With LDA, we obtain for the (100) lithium manganese phosphate surface (#82) (9.7 Å thick) a net moment of 0.71 μB/atom. With LDA, we obtain for TiCo3N (#221) a net moment of 0.37 μB/atom. With GGA-PBE, we obtain for the (100) tetragonal diiron arsenide surface (#129) (3.7 Å thick) a net moment of 1.61 μB/atom. With HSEsol, we obtain for the (11-20) Cr2SbTe surface (#187) (6.0 Å thick) a net moment of 1.77 μB/atom. With BLYP, we obtain for a (110)-oriented slab of cobalt disilicide (thickness ~8 Å, Cu replacing the outermost Si atoms) a net moment of 0.03 μB/atom. With GGA-PBEsol, we obtain for the (001) alpha-iron surface (7.0 Å thick) a net moment of 2.52 μB/atom. Calculations on the (110) CoPt2Ni surface (#47) (4.3 Å thick) with GGA-PBE yield a net moment of 0.87 μB/atom. With vdW-DF, we obtain for the (100) TaVO4 surface (#65) (9.8 Å thick) a net moment of 0.31 μB/atom.